DFT results

At the HSE06 level, the Cl_O defect in a-In-Zn-O (In/Zn = 2/1) (at an O site originally bonded to Zn at 1.87 Å, In at 2.04 Å, Zn at 2.05 Å, Fermi level at the conduction band minimum, against ½Cl2 and ½O2) (remark: a learned potential made the glass; not checked against measurements; one site in one model) shows an E$_f$ (q = +1) of 0.79 eV and an E$_f$ (q = -1) of 2.05 eV. At the rev-vdW-DF2 level, Ni(NO) on Ni(111) (remark: this method missed its lab check; a ligand is bound by another atom than usual) shows a formation energy (reference phases: Ni(s), NH$_3$(g), H$_2$O(g), H$_2$(g)) of 2.74 eV. At the r2SCAN+rVV10//rev-vdW-DF2 level, Mo(CH3C(CH2)(CH3)N) adsorbed on Si-terminated hexagonal MoSi2(10-11) (remark: the same calculation in rev-vdW-DF2 missed its lab check) shows a formation energy (reference phases: Mo(s), CH$_4$(g), NH$_3$(g), H$_2$(g)) of 2.88 eV. According to RPBE//rev-vdW-DF2, Co(tmeda)Cl adsorbed on Si-terminated CoSi2(111) (tmeda: tetramethylethylenediamine) (remark: the same calculation in rev-vdW-DF2 missed its lab check; some starts fell apart, so it may be short-lived) has an energy of formation from Co(s), CH$_4$(g), NH$_3$(g), HCl(g) and H$_2$(g) of 6.49 eV. At the RPBE//rev-vdW-DF2 level, RuH on Ru(0001) (remark: the same calculation in rev-vdW-DF2 missed its lab check) shows a reaction energy for formation from Ru(s) and H$_2$(g) of 0.97 eV. According to HISS, the C interstitial at SiO$_2$/4H-SiC interfaces on the two polar faces (6.8 Å into the 4H-SiC from interface 1, the Si face, (0001), of 4H-SiC against SiO2, bonded to 1 C + 2 Si at charge +2, bonded to 1 C + 3 Si at charge -2, Fermi level at the VBM of 4H-SiC, against graphite) (remark: one site in one model; a lower state of another sort isn't counted; not checked against measurements) has an E$_f$ (q = +2) of 3.61 eV. According to rev-vdW-DF2, CH$_3$CHCHC adsorbed on Al$_3$Sc(111) exposing both Al and Sc atoms (remark: this method missed its lab check) has a ΔE$_{form}$ (ref. CH$_4$(g) and H$_2$(g)) of 3.87 eV. According to RPBE//rev-vdW-DF2, CH$_3$N(C)CHCH(O)N(CH)CH$_3$ on Co(0001) (remark: the same calculation in rev-vdW-DF2 missed its lab check) has a formation energy relative to CH$_4$(g), NH$_3$(g), H$_2$O(g) and H$_2$(g) of 11.13 eV. According to r2SCAN+rVV10//rev-vdW-DF2, the Ti(N(CH$_3$)$_2$) adspecies on (0001)-oriented Ti$_5$Si$_3$ ending in a mixed Si/Ti layer (remark: the same calculation in rev-vdW-DF2 missed its lab check; run without spin, with rev-vdW-DF2's change with spin added; the program warned about an electronic state) has a formation energy (reference phases: Ti(s), CH$_4$(g), NH$_3$(g), H$_2$(g)) of 0.41 eV. According to r2SCAN+rVV10//rev-vdW-DF2, atomic H on the mixed Al/Rh-terminated RhAl(110) surface (remark: the same calculation in rev-vdW-DF2 missed its lab check) has a reaction energy of formation from gaseous H$_2$ of -0.60 eV. According to HISS, V_O in a-In-Ga-Zn-O (In:Ga:Zn = 4:2:3) (mean over sites, Fermi level at the conduction band minimum, against ½O$_2$) (remark: a learned potential made the glass; not checked against measurements) has an E$_f$ (q = +2) of 4.06 eV. At the optB88-vdW//rev-vdW-DF2 level, CHCCHCCH adsorbed on Mo(321) (remark: the same calculation in rev-vdW-DF2 missed its lab check) shows a ΔE$_{form}$ (ref. CH$_4$(g) and H$_2$(g)) of 3.90 eV. At the r2SCAN+rVV10//rev-vdW-DF2 level, CH3C(C)OH adsorbed on Ir(111) (remark: the same calculation in rev-vdW-DF2 missed its lab check) shows an E$_f$ [CH$_4$(g)/H$_2$O(g)/H$_2$(g) reference] of 2.31 eV. According to HSE06 (relaxed in HSE06), F on O's site in amorphous In-Ga-Zn oxide (In:Ga:Zn = 1:2:1) (at an O site originally bonded to Ga at 1.84 Å, Ga at 1.87 Å, Zn at 2.33 Å, Fermi level at the conduction band minimum, against ½F2 and ½O2) (remark: a learned potential made the glass; not checked against measurements; one site in one model) has an E$_f$ (q = +1) of -1.11 eV. According to r2SCAN, interstitial Cl in amorphous In-Ga-Zn oxide (In:Ga:Zn = 2:2:1) (at a site where it rests at charge -1 as a chloride ion, with Cl bonded to In at 2.61 Å, In at 2.62 Å, In at 2.90 Å, Fermi level at the conduction band minimum, against ½Cl2) (remark: a learned potential made the glass; not checked against measurements; one site in one model) has an E$_f$ (q = -1) of -0.63 eV. At the r2SCAN+rVV10//rev-vdW-DF2 level, Ta(HI)NI$_3$* on the N-terminated ε-TaN(10$\bar{1}$1) surface (remark: the same calculation in rev-vdW-DF2 missed its lab check; some starts fell apart, so it may be short-lived) shows a formation energy (reference phases: Ta(s), HI(g), NH$_3$(g), H$_2$(g)) of -7.34 eV. At the r2SCAN level, interstitial H near the interface of amorphous SiO2 on amorphous InGaZnO4 (model 2) (3.5 Å into the amorphous InGaZnO4 from interface 2, bonded to 1 O at charge +1, bonded to 1 Ga + 1 In at charge -1, Fermi level at the VBM of amorphous InGaZnO4, against H2 molecules) (remark: one site in one model; a charge may be bound only by the small cell; not checked against measurements) shows an E$_f$ (q = 0) of 2.47 eV. According to r2SCAN+rVV10//rev-vdW-DF2, Ti(HCl)(NH2)Cl3 adsorbed on N/Ti-terminated TiN(100) (remark: the same calculation in rev-vdW-DF2 missed its lab check) has a formation energy (reference phases: Ti(s), HCl(g), NH$_3$(g), H$_2$(g)) of -9.06 eV. According to r2SCAN, nitrogen incorporated in place of oxygen in an amorphous oxide of In, Ga and Zn in the atomic ratio 3:1:1 (n-type limit (E$_F$ at the CBM), chemical potentials set by ½N$_2$ and ½O$_2$, original first shell of the O site: Zn at 2.07 Å, In at 2.12, 2.16 and 2.22 Å) (remark: a learned potential made the glass; not checked against measurements, and a related check on crystals missed; one site in one model) has an E$_f$ (q = +1) of 5.54 eV and an E$_f$ (q = -1) of 4.25 eV. According to RPBE//rev-vdW-DF2, cyclo[C(O)CCHCHCHCCH$_2$CH$_2$](ads) on Rh(211) (remark: the same calculation in rev-vdW-DF2 missed its lab check) has an E$_f$ [H$_2$O(g)/CH$_4$(g)/H$_2$(g) reference] of 10.60 eV. According to optB88-vdW//rev-vdW-DF2, CH$_2$NCH adsorbed on CoAl(110) exposing both Al and Co atoms (remark: the same calculation in rev-vdW-DF2 missed its lab check) has an E$_f$ [CH$_4$(g)/NH$_3$(g)/H$_2$(g) reference] of 2.34 eV. At the optB88-vdW//rev-vdW-DF2 level, N(CH3)2 adsorbed on Al-terminated θ-CuAl2(001) precovered with 13.7 O per nm² (1.46 nm² cell) (remark: the same calculation in rev-vdW-DF2 missed its lab check on clean surfaces; the surface itself rearranges; the layer rearranges into a lower form than its reference; the layer has a lower arrangement that the search missed; may include a further rebuilding of the surface) shows an E$_f$ [CH$_4$(g)/NH$_3$(g)/H$_2$(g) reference] of -0.50 eV and a change in adsorption energy relative to the clean surface (positive = weaker binding) of -1.26 eV. At the DD-PBE0 level, the Cl_O defect in a-In-Zn-O (In/Zn = 1/3) (site: O, original neighbors: Zn 1.95 Å, Zn 1.98 Å, Zn 2.01 Å, In 2.22 Å, Fermi level: CBM, reference states: ½Cl$_2$ and ½O$_2$) (remark: a learned potential made the glass; not checked against measurements; one site in one model) shows an E$_f$ (q = +1) of 2.21 eV and an E$_f$ (q = -1) of 4.63 eV. According to r2SCAN+rVV10//rev-vdW-DF2, SiI$_3$ on Si-terminated C54-TiSi$_2$(111) (remark: the same calculation in rev-vdW-DF2 missed its lab check) has an E$_f$ [HI(g)/SiH$_4$(g)/H$_2$(g) reference] of -3.38 eV.